First-principles data

At the rev-vdW-DF2 level, the reaction Ir(CH2CHCH2)3(g) + 21/2 H2(g) → Ir(s) + 9 CH4(g) (remark: this method missed its lab check, putting depositions too far uphill) shows an electronic reaction energy of -10.76 eV, a reaction free energy with each gas at 1 bar (200 °C) of -8.30 eV, a reaction free energy with each gas at 1 bar (300 °C) of -8.10 eV and a reaction free energy with each gas at 1 bar (400 °C) of -7.87 eV.
At the transition-state theory on r2SCAN+rVV10 level, tricarbonyl(2,3-dimethylbutadiene)ruthenium adsorbed on a full inhibitor layer of aniline (bound by aniline → C6H6N* + ½ H2; 1.9 per nm²), less one molecule per cell, on clean (0001) facet of Ru (1.57 nm² surface unit cell) (remark: not checked against measurements; with estimated vibrations) shows a Arrhenius activation energy of molecular desorption (250 °C) of 4.32 eV, a log10 of the prefactor of molecular desorption in s⁻¹ (250 °C) of 19.8, a log10 of the rate constant of molecular desorption in s⁻¹ (150 °C) of -31.7, a log10 of the rate constant of molecular desorption in s⁻¹ (250 °C) of -21.9 and a log10 of the rate constant of molecular desorption in s⁻¹ (350 °C) of -15.2.
According to r2SCAN+rVV10, a dangling bond on an N atom bonded to two Si, near the Si₃N₄–Si(001) interface (4.1 Å into the amorphous Si3N4 from interface 2, total charge 0, reaction: N• + H2 → N-H + H) (remark: one path at one site in one model; the start was held apart, and is no minimum; the H2 is bound to the site; the released atom ends up bonded, not free; a carrier stays in the bands, so the reacting atoms have another charge; not checked against measurements) has a reaction energy (final less initial state) of -0.82 eV.
According to PBE0-D3(BJ)//ωB97X-D3(BJ), the gas-phase ion-pair formation e⁻ + SeCl(NHMe) → Se(NHMe)⁺ + Cl⁻ + e⁻ (remark: not checked against measurements) has a thermochemical threshold energy at 0 K of 7.24 eV.
At the ωB97M-V/SMD//B3LYP-D4 level, the aqueous-phase hydrolysis of the Si-Ge linkage by water in the SiH₂(GeH₃)-GeH₃ cluster representing SiGe (3 additional explicit water molecules, pure water, associative mechanism) (remark: this method missed its lab check) shows an electronic energy of the product complex relative to the separated reactants of -69.8 kJ/mol.
According to CCSD(T)//ωB97X-D3(BJ), the reaction IrH(PF₃)(g) → IrH(g) + PF₃(g) (remark: not checked against measurements; includes a large, rough spin-orbit shift) has a bond dissociation energy at 0 K of 2.44 eV.
According to DFT-r2SCAN, an In atom (with a share of the trapped electrons; neighbours O at 2.09, 2.21, 2.23, 2.35 and 2.44 Å; nearest metal In at 2.84 Å; 2.16 Å from the defect) at an O vacancy (charge 0; the missing O was bonded to 2 In and 2 Zn; nearest metals In at 1.7 Å, In at 2.2 Å, Zn at 2.2 Å, Zn at 2.6 Å and In at 3.4 Å) in amorphous In-Ga-Zn-O (In:Ga:Zn = 4:2:3) (remark: not checked against measurements; a learned potential made the glass; with the core hole its sign may differ) has an initial-state In 1s binding-energy shift (relative to its element's mean in the defect-free film) of 0.31 eV and an initial-state In 1s binding-energy shift (relative to the same atom without the defect) of 0.17 eV.
At the DFT-r2SCAN level, an O atom (bonded to 2 Ga and 1 Zn; 3.32 Å from the defect) (the lower in coupling of 2 such) at an O vacancy holding one H (charge -1; as H on metal; the missing O was bonded to 3 Ga; nearest metals Ga at 1.3 Å, Ga at 2.0 Å, Ga at 2.4 Å, Ga at 3.0 Å and Ga at 3.5 Å) in amorphous Ga-Zn mixed oxide with a molar Ga-to-Zn ratio of 5:1 (remark: such values missed their lab check; a learned potential made the glass; metals trap two of the electrons, and in HSE06 such forms are almost never as stable as charge +1) shows a quadrupole coupling C_Q of ¹⁷O of 4.51 MHz and a field-gradient asymmetry η of 0.45.
At the DFT-r2SCAN level, the (O_As + V_Ga) complex in zinc blende GaAs [F-43m] (lowest formation energy configuration for each q) shows a transition level above valence band (0/-1) of 0.12 eV, a pressure coefficient of the transition level's height above the valence band (0/-1) of -11 meV/GPa and a pressure coefficient of the transition level's depth below the conduction band (0/-1) of 121 meV/GPa.
At the r2SCAN + Boltzmann transport with a constant mean free path level, rock-salt YAs [Fm-3m] (r2SCAN structure) (remark: not checked against measurements) shows a transverse orbital magnetoresistance Δρ/ρ (averaged over three axes, with field times mean free path at 100 T nm) of 2.5 %, a transverse orbital magnetoresistance Δρ/ρ (averaged over three axes, with field times mean free path at 1000 T nm) of 130 %, a longitudinal orbital magnetoresistance Δρ/ρ (averaged over three axes, with field times mean free path at 100 T nm) of 0.20 % and a longitudinal orbital magnetoresistance Δρ/ρ (averaged over three axes, with field times mean free path at 1000 T nm) of 1.9 %.
According to a mean-field microkinetic model on rev-vdW-DF2 (worse than guessing on published processes), AB-type thermal ALD of Mo on the Mo(110) substrate (A = Mo(N(CH₃)₂)4, B = H₂O) (doses: 10 Pa for 2 s then 100 Pa for 10 s, with 5 s purges) (remark: this model missed its lab check; the model has no sink for the precursor's carbon, so any that stays limits growth; saturation is unsure, as dense layers rebuild the surface; no growth of Mo, with solid C favoured; that may be false, as this functional puts deposition too far uphill) has a net Mo growth per cycle (200 °C) of 0.00 atoms/nm².
According to DFT-r2SCAN, an O atom (bonded to 2 In and 1 Ga; 2.95 Å from the defect) at an O vacancy (charge 0; the missing O was bonded to 2 In and 1 Ga; nearest metals Ga at 1.6 Å, In at 2.0 Å, In at 2.6 Å, In at 2.9 Å and In at 3.7 Å) in amorphous In-Ga oxide (In:Ga = 3:1) (remark: such values missed their lab check; a learned potential made the glass) has a quadrupole coupling C_Q of ¹⁷O of 5.83 MHz and a field-gradient asymmetry η of 0.38.
According to ωB97X-D3(BJ), gaseous IrBr2 (name: iridium dibromide) has a Hirshfeld charge on the Ir atom of 0.21 e, a Hirshfeld charge on each Br atom of -0.10 e, a Hirshfeld spin population on the Ir atom of 2.36 and a Hirshfeld spin population on each Br atom of 0.32.
At the PBEsol ΔSCF on r2SCAN geometries level, a Ti atom (bonded to 3 O at 1.92 to 2.08 Å and 4 N at 2.24 to 2.37 Å; bonded to the added O; 0.6 Å outside the electrode's outer plane) at interstitial O (1.7 Å into the amorphous ZrO2 from the electrode's outer plane) in a stack of amorphous ZrO₂ layer between (001)-oriented TiN electrodes with an additional 5.2 oxygen atoms per square nanometre (remark: atoms' shifts narrowly missed their lab check; one small model of the interface; includes a wider rearrangement of the stack; atoms move off their sites) shows a core-level Ti 2p3/2 binding energy (from the Fermi level, calibrated to one measured line) of 456.72 eV, a core-level Ti 2p binding-energy shift (relative to the mean line inside the electrode without the defect) of 1.19 eV, an initial-state part of the Ti 2p shift (relative to the mean line inside the electrode without the defect) of 1.11 eV and a final-state (screening) part of the Ti 2p shift (relative to the mean line inside the electrode without the defect) of 0.08 eV.
At the HSE06 on r2SCAN+rVV10 geometries level, zinc blende GaN with Zn on 4.17% of the cation sites and Hf on 4.17% of the cation sites (stress-free, one quasi-random Ga44Zn2Hf2N48 cell) (remark: this method missed its lab check) shows a theoretical band gap (counting any defect levels) of 2.55 eV.
At the DFT-r2SCAN level, a Ga atom (bonded to 4 O; 3.99 Å from the defect) at interstitial H (charge -1; as a hydroxyl; nearest metals Zn at 2.4 Å, Ga at 2.5 Å, In at 2.5 Å, In at 2.8 Å and Ga at 3.2 Å) in amorphous InGaZnO4 of low density (5.53 g/cm³) (remark: such values missed their lab check; a learned potential made the glass; metals trap two of the electrons, and in HSE06 such forms are almost never as stable as charge +1; includes a lasting rearrangement of the glass) shows a quadrupole coupling C_Q of ⁷¹Ga of -22.9 MHz and a field-gradient asymmetry η of 0.42.
According to DFT-PBEsol, the band of the Si-Cl stretch of Cl bonded to Si (mixed with the motion of the slab's own bonds; one mode per cell) at the reacting site before the step Cl* + H* → HCl(g) (at the two atoms of one dimer (Si-Cl and Ge-H)) on otherwise clean Si(001)-(2×1) surface (2.4 nm² supercell) has a mean length of the stretching bonds of 2.081 Å.
At the DFT-HSE06 level, a B_In center in zinc blende InP (lowest formation energy configuration for each q) shows a change in formation energy at a hydrostatic volume change of -1.5% (charge 0) of -252 meV, a change in formation energy at a hydrostatic volume change of +1.5% (charge 0) of 241 meV, a change in formation energy at -2% biaxial strain in the (001) plane (charge 0) of -308 meV, a change in formation energy at +2% biaxial strain in the (001) plane (charge 0) of 302 meV, a change in formation energy at -1% strain under uniaxial stress along [110] (charge 0) of -76 meV and a change in formation energy at +1% strain under uniaxial stress along [110] (charge 0) of 75 meV.
At the r2SCAN + Kubo-Greenwood on PBEsol geometries level, random substitution of carbon by oxygen in TiC [Fm-3m] (5.8 defects per 100 lattice sites, i.e. 12% of the C sublattice, static lattice, directionally averaged) (remark: not checked against measurements; the extrapolation to zero broadening is over 20% unsure) shows a residual resistivity of 52.7 μΩ cm and a residual resistivity per defect concentration of 9.1 μΩ cm per % of sites.
At the ωB97M-V//ωB97X-D3(BJ) level, the gas-phase reaction Si(CH3)2(N(CH3)2)2 + cyclo[NHSiH2NHSiH2] → Si(CH3)2(N(CH3)2)(cyclo[NSiH2NHSiH2]) + HN(CH3)2 (second reactant: a molecular model of a silazane ring of two Si; surface modeled: silicon nitride) (remark: not checked against measurements; a structure keeps a stray imaginary mode) shows an activation enthalpy at 298 K (from separated reactants, singlet path) of 110.3 kJ/mol.
According to DFT-HSE06, a Mn_Al center in sapphire (Al₂O₃) (lowest formation energy configuration for each q) (remark: the supercell may bias an open shell's anisotropy; not checked against measurements) has a transition level above the valence band top at a hydrostatic volume change of -1.5% (0/-1) of 3.987 eV, a transition level above the valence band top at a hydrostatic volume change of +1.5% (0/-1) of 3.783 eV, a transition level above the valence band top at -2% biaxial strain in the (001) plane (0/-1) of 4.088 eV, a transition level above the valence band top at +2% biaxial strain in the (001) plane (0/-1) of 3.476 eV, a transition level above the valence band top at -1% strain under uniaxial stress along [100] in the most favourable orientation (0/-1) of 3.954 eV and a transition level above the valence band top at +1% strain under uniaxial stress along [100] in the most favourable orientation (0/-1) of 3.849 eV.
According to transition-state theory on ωB97M-V//r2SCAN+rVV10, the reaction Ru(C6H6)(chd) → Ru(C6H6)* + chd (Ru(C6H6)(chd) = (benzene)(1,3-cyclohexadiene)ruthenium) at a full inhibitor layer of (dimethylamino)trimethylsilane (bound by SiMe3(NMe2) + H* → SiC3H9* + C2H7N; 2.8 per nm²) on a-SiO₂ (4.1 OH/nm²) (at a gas pressure of 10 Pa, in a 1.45 nm² simulation cell) (remark: not checked against measurements; a higher saddle may lie on the way; a spectator ligand has slipped on or left its metal; from a constrained structure, not a true saddle; one patch of a glass that a learned potential made; the constraint may raise the top; the slab has a lower form; the true top may be higher; with estimated vibrations) has a log10 of the net rate per site in s⁻¹, ignoring competing reactions (150 °C) of -44.1, a log10 of the net rate per site in s⁻¹, ignoring competing reactions (250 °C) of -35.9 and a log10 of the net rate per site in s⁻¹, ignoring competing reactions (350 °C) of -30.3.
At the HSE06 on r2SCAN geometries level, an O atom (bonded to 2 Ga and 1 Zn at 1.84 to 1.97 Å) in amorphous In-Ga-Zn-O (In:Ga:Zn = 1:4:1) (undefected host, quenched structure no. 1) (remark: such values missed their lab check; a learned potential made the glass) shows a quadrupole coupling C_Q of ¹⁷O of 4.68 MHz.
According to B3LYP-D4/C-PCM with 12 explicit outer waters, aqueous [Au(C3H4N2)(OH)] (linear, singlet, ligand bound by 1 ring N, protonated at ring N; ligand, in any protonation state: imidazole) has a mean bond length from Au to the ligand's ring N of 2.022 Å, a mean bond length from Au to hydroxide of 2.025 Å, a number of hydrogen bonds donated to the outer waters of 1 and a number of hydrogen bonds accepted from the outer waters of 2.